DFT results

At the PBE0-D3(BJ) level, gaseous [AlCl2(OAc)]2 shows a shortest Al–Cl bond distance between the central atom and a ligand of 2.088 angstrom, a maximum centre–ligand Al–Cl bond distance of 2.106 angstrom, a shortest Al–O bond distance between the central atom and a ligand of 1.786 angstrom, a maximum centre–ligand Al–O bond distance of 1.819 angstrom, a partial charge on the central Al from IAO population analysis of 1.15 e and an atoms-in-molecules (AIM) charge of the central Al atom of 2.50 e.
According to ωB97X-D3(BJ), gaseous AlCl2(OMe) (name: dichloro(methoxo)aluminium) has a shortest centre–ligand Al–Cl bond distance of 2.069 angstrom, a largest Al–Cl separation between centre and ligand of 2.079 angstrom, an Al–O distance of 1.667 angstrom, a ∠Cl–Al–Cl of 120 ° and an angle Cl-Al-O of 120 °.